Calculated properties

Task: estimate the DFT-r2SCAN result for vacancy-mediated Zr diffusion in titanium disilicide (Cmcm) (substituting for Ti, with an Ti vacancy partner, cell setting a < c < b) (remark: not checked against measurements; an upper bound; activation energies built on it missed their lab check).
Answer: migration energy along [001] 5.55 eV, upper bound on E_m for in-plane migration in (010) 6.23 eV, upper bound on the barrier to 3D long-range migration, E_m 7.22 eV and highest transition-state energy among the impurity hops, referenced to the ground-state impurity–vacancy complex 4.31 eV

Task: estimate the DFT-HSE06 result for the Ta interstitial (Ta(i)) in α-alumina (R-3c) (total magnetization (μB): 2 for q = -1, 1 for q = -2, metastable minimum for q = -2) (remark: one charge is never the lowest (negative U); the spin is unsure; such barriers missed their lab check, and real ones can be far lower).
Answer: classical electron capture barrier at charge -1 from the configuration coordinate diagram 0.00 eV and Marcus barrier height for electron trapping at the defect with charge -1 0.00 eV

Task: estimate the r²SCAN + T-matrix result for interstitial Mg in zinc-blende GaSb (F-43m) (charge +2) (remark: not checked against measurements; the defect's scattering is probably a little low; a charged defect's resonance can depend on the cell's size).
Answer: lowest resonance frequency in phonon scattering from the phase shifts, including broad resonances 2.7 THz

Task: estimate the RPBE//rev-vdW-DF2 result for the dissociation of adsorbed H2 into 2 H adatoms on Ru(0001) with PF3 preadsorbed at 2.9 nm⁻² (slab area 1.02 × 10⁻¹⁴ cm² per cell) (remark: not checked against measurements).
Answer: reaction energy with each species adsorbed separately -0.61 eV

Task: estimate the BEEF-vdW on rev-vdW-DF2 geometries result for an ordered monolayer of the phosphonic acid C11H25O4P (R-PO(OH)2 → RPO3H* + ½ H2, R = 11-hydroxyundecyl) on adsorbate-free Ag(111) surface (remark: this kind of calculation missed its lab check).
Answer: grafting density σ with minimum energy per molecule (σ = 3.47, 3.97 or 4.63) 3.97 molecules/nm²

Q: What does DFT-r2SCAN give for an O atom (bonded to 1 In and 3 Zn; 1.93 Å from the defect) at interstitial H (charge -1; as a hydroxyl; nearest metals Zn at 2.2 Å, Zn at 2.3 Å, Zn at 2.4 Å, Zn at 2.4 Å and Zn at 2.5 Å) in amorphous In-Zn-O with In:Zn = 1:5 (remark: not checked against measurements; a learned potential made the glass; metals trap two of the electrons, and in HSE06 such forms are almost never as stable as charge +1; includes a lasting rearrangement of the glass; without the cell's charged background, about 0.2 eV higher per unit of positive charge; with the core hole its sign may differ)?
A: The O 1s BE shift (initial state only) vs. mean O BE of the defect-free film is 0.26 eV and the initial-state ΔBE(O 1s) vs. the same atom without the defect is -0.49 eV.

Task: estimate the DFT-HSE06 result for O-site N (NO) in bixbyite indium oxide (Ia-3) (M_tot = 1 μ_B at q = +2, M_tot = 0 μ_B at q = +1) (remark: one charge is never the lowest (negative U); such values missed their lab check).
Answer: Franck–Condon energy E_FC in final charge state +2, from the ground-state geometry of initial charge state +1 1.20 eV, S (q = +2, from the q = +1 geometry) 36, ħΩ (charge +2, +2/+1 configuration coordinate) 30 meV, Franck–Condon energy E_FC in final charge state +1, from the ground-state geometry of initial charge state +2 1.33 eV, S (q = +1, from the q = +2 geometry) 36 and ħΩ (charge +1, +2/+1 configuration coordinate) 34 meV

Q: What does DFT-r2SCAN give for Ga-site Ir (IrGa) in gallium arsenide (charge-state-specific ground-state geometry)?
A: The ΔV_rel (q = +1, E_F = E_V) is -1.3 Å3, the relaxation volume at charge +1, Fermi level at the bottom of the conduction band is 16.4 Å3, the lower bound over defect orientations of the formation energy change per unit tensile biaxial strain in the (001) plane, charge +1, Fermi level at VBM is -27 meV/%, the largest (most positive) strain derivative of the formation energy among defect orientations, (001) biaxial tension, charge state +1, Fermi level at the valence band maximum is 23 meV/%, the minimum ∂E_form/∂ε over orientations, uniaxial tension along [110] with lateral relaxation, charge state +1, Fermi level at E_v is -45 meV/% and the maximum strain derivative of the defect formation energy over orientations, uniaxial tension along [110], charge state +1, Fermi level at the VBM is 19 meV/%.